Calculated properties

PBEsol on HSE06 geometries run on 4H-SiC, substitutional fluorine on the carbon site neighboring substitutional vanadium on the silicon site, 4H, charge state -1, S = 3/2, hexagonal Si and quasi-cubic C sites, approximately Cs symmetry finished: total spin population on the C atoms = 0.31 electrons, total spin population on the F atoms = 0.08 electrons, total spin population on the Si atoms = 0.58 electrons, total spin population on the V atoms = 2.03 electrons